{"compound": "ordered Zr0.5Ti0.5O2(100) slab", "space_group": "I-4m2", "system": "5.9 Å thick film", "method": "DFT (PBE)", "mean NN distance [Å]": 1.906, "vertical distance between the film's topmost and bottommost nuclei [Å]": 4.840, "minimum distance between any two atoms [Å]": 1.758}
{"compound": "AsBaFZn(100) slab", "space_group": "P4/nmm", "system": "4.2 Å thick film", "method": "DFT (PBEsol)", "mean NN distance [Å]": 2.494, "vertical distance between the film's topmost and bottommost nuclei [Å]": 2.760, "minimum distance between any two atoms [Å]": 2.465}
{"compound": "pseudobrookite-type MgO5Ti2(001) slab", "system": "15.0 Å thick film", "method": "DFT (PBEsol)", "mean NN distance [Å]": 1.856, "vertical distance between the film's topmost and bottommost nuclei [Å]": 13.97, "minimum distance between any two atoms [Å]": 1.676}
{"compound": "cubic PdSe2(001) slab", "system": "12.5 Å thick film", "method": "DFT (PBE)", "mean NN distance [Å]": 2.479, "vertical distance between the film's topmost and bottommost nuclei [Å]": 11.09, "minimum distance between any two atoms [Å]": 2.408}